LaCuAuGa2 in I-4m2 was studied in GGA-PBEsol, where its E_form equals -0.56 eV atom⁻¹.
Within r2SCAN meta-GGA, SrLaVO4 in No. 63 is found to have an E_form of -3.21 eV atom⁻¹.
Au4AgCuAl2 in No. 166 was studied in r2SCAN meta-GGA, where its E_form equals -0.24 eV atom⁻¹.
LaAgSeSO8 in No. 156 was studied in GGA-PBEsol, where its E_form equals -1.51 eV atom⁻¹.
Within GGA-PBEsol, Al3Si5N9O in No. 57 is found to have an E_form of -1.17 eV atom⁻¹.
Within DFT-LDA, AgSn in No. 65 (remark: doubtful: it includes the strain energy of another functional's geometry) is found to have an E_form of 0.12 eV atom⁻¹.
Pd6SiC2 in No. 174 was studied in DFT-LDA (remark: doubtful: it includes the strain energy of another functional's geometry), where its E_form equals 0.24 eV atom⁻¹.
K2SI3Br3 in Fmm2 was studied in SCAN, where its E_form equals -0.91 eV atom⁻¹.
SrAg2Te2 in No. 164 was studied in r2SCAN+D3(BJ), where its E_form equals -0.85 eV atom⁻¹.
PbTa7O9 in No. 123 was studied in OFR2, where its E_form equals -2.11 eV atom⁻¹.
KAlTe2 in No. 71 was studied in SevenNet-l3i5+D3(BJ) (machine-learned potential), where its E_form equals -0.74 eV atom⁻¹.
Within MACE-MPA-0+D3(BJ) (machine-learned potential), Ta4Ir5Sb5 in No. 82 is found to have an E_form of -0.22 eV atom⁻¹.